Computed values

According to hybrid DFT (HSE06), a Cl interstitial in β-Ga$_{2}$O$_{3}$ (at the lowest point of the migration energy curve) (remark: a rival form or path lies close; not checked against measurements) has a charge-state -1 relaxation volume, Fermi level pinned to the valence band edge of 17.5 Å3 and a trace of the relaxation volume tensor for q = -1, E$_{F}$ at the CBM of 10.1 Å3.

At the hybrid DFT (HSE06) level, O-site N in rhombohedral LaAlO$_{3}$ (lowest-energy configuration for each charge state) (remark: rough, as the host's stress is far from linear; not checked against measurements) shows a charge-state +3 relaxation volume, Fermi level pinned to the valence band edge of 13.8 Å3, a trace of the relaxation volume tensor for q = +3, E$_{F}$ at the CBM of 9.4 Å3, a strain derivative of the defect formation energy, dE_f/dε, for biaxial tension in the (001) plane, q = +3, E$_{F}$ at the VBM of -318 meV/%, a strain derivative of the defect formation energy for uniaxial stress along [100] (tensile strain positive), charge state +3, E$_{F}$ at the VBM, minimum over defect orientations of -129 meV/% and a maximum strain derivative of the defect formation energy over orientations, uniaxial tension along [100], charge state +3, Fermi level at the VBM of 10 meV/%.

According to hybrid DFT (HSE06), the O–O complex (O$_{i}$–O$_{i}$) in cubic Y$_{2}$O$_{3}$ (Ia-3) (lowest-energy configuration for each charge state) (remark: not checked against measurements) has a defect relaxation volume for q = 0 of 14.8 Å3, a biaxial strain coefficient of the defect formation energy ((001) plane, tensile positive), lowest value over all orientations, charge state 0 of -170 meV/%, a largest (most positive or least negative) strain derivative of the formation energy among defect orientations, (001) biaxial tension, q = 0 of -126 meV/%, a rate of change of the formation energy with uniaxial-stress tensile strain along [110], q = 0, lowest value over orientations of -132 meV/% and a strain sensitivity of the defect formation energy under [110] uniaxial tensile stress, signed maximum over orientations (q = 0) of -1 meV/%.

According to r2SCAN (VASP), Be substituting for Ag at an intrinsic stacking fault (ISF) on (111) in cubic Ag (Fm-3m) has a ΔV$_{rel}$ at a site remote from the fault plane of -6.8 Å3.